Calculated properties

Formula & System & Functional & Remark & Core-level O 1s binding-energy shift (relative to O bonded to 2 H in gaseous H2O) [eV] & Initial-state part of the O 1s shift (relative to O bonded to 2 H in gaseous H2O) [eV] & Final-state (screening) part of the O 1s shift (relative to O bonded to 2 H in gaseous H2O) [eV] \\
\hline
amorphous InGaZnO4 with 6.9 OH groups/nm² & O atom (in C3H8AlO2; bonded to H and Al) of the adsorbed product of the step O-AlMe(OiPr)* + H2O → O-Al(OH)(OiPr)* + CH4 (earlier: AlMe2(OiPr) monomer binds at O-H and loses Me as CH4), at a coverage of 0.86/nm² & r2SCAN ΔSCF on r2SCAN+rVV10 geometries & not checked against measurements; one small patch, and a learned potential made the glass; the surface is metastable, as it has a lower form; the product may have lower forms & -3.30 & -1.15 & -2.15 \\